When Ti10CuSb5 in I422 is calculated with DFT (r2SCAN), the bare conduction-electron plasma energy Ep is 2.14 eV, the minimum unscreened ħω_p over polarizations is 1.47 eV, the lowest-energy plasmon is 17.77 eV, the −Re(ε)/Im(ε) at a wavelength of 633 nm is 0.01, the solar-weighted absorptance of an optically thick sample is 47 % and the visible light transmittance of a 10 nm film is 35 %.